| compound | space group | case | method | remark | hole mass (harmonic mean over directions) [m_e] |
|---|---|---|---|---|---|
| CaLuCuS3 | Cmcm | - | GGA-PBEsol | - | 0.627 |
| CuAl2PSe2 | I-4m2 | - | r²SCAN | - | 0.551 |
| LaMnSbO6 | P312 | at 6 GPa | r²SCAN | doubtful | 2.703 |
| Mg2ZnHgSSe3 | Pm | - | optB88-vdW | - | 0.298 |
| Sr2MoO5 | I4mm | on the lattice of Ba2MoO5 | GGA-PBEsol | doubtful | 3.271 |
| CsPtO6I | P312 | - | TM | doubtful | 9.005 |
| LaY3Ge2Mo2O16 | C2 | +3% biaxial strain in the (010) plane | r²SCAN | doubtful | 5.520 |
| C14H8Se2 | P21/c | +1% biaxial strain in the (100) plane | LDA | - | 3.361 |